Computed values

TlGeN₂ (P6₃/mmc) | MACE-MPA-0 (machine-learned potential) | lowest ω_opt(Γ) (< 0 if imaginary): -97.81 cm⁻¹
rock-salt GaN (Fm-3m) | HSE | theoretical Eg^dir: 4.116 eV; vs experiment: GaN (P63mc): band gap 3.39 eV (300 K)
Hf2Cd (I4/mmm) | GGA-PBEsol | density of states within about 0.2 eV of the Fermi energy: 0.677 states/eV per atom | ⟨vF⟩: 3.338 10⁵ m/s
Ti₆Co₁₆SiAs₆ (Fm-3m) | GGA-PBE | maximum local spin moment: 0.000 Bohr magnetons
NiO, freestanding sheet, lattice fixed to that of SnO | GGA-PBEsol (remark: doubtful) | density of states within about 0.4 eV of the Fermi energy: 1.052 states/eV per atom | maximum zone-centre phonon frequency ω_max of the modelled cell: 561.8 cm⁻¹ | maximum local spin moment: 0.575 Bohr magnetons
hexagonal CdTe | optB88-vdW | bulk modulus: 37 GPa; vs experiment: CdTe (4-coordinated): bulk modulus 42 GPa
Ba2CeZrO6 (P4/mmm), +1.2% uniaxial strain along [110] | GGA-PBEsol | mean atomic volume: 16 A^3/atom
LiSr₂LaTi₄O₁₂ (I4/mmm) | AM05 | theoretical Eg^dir: 1.914 eV